Simulation summary

[r2SCAN] YCu9Ag2 (space group #166): hyperbolic bandwidth = 0.00 eV, average interband ε₂ between 800 and 2500 nm = 53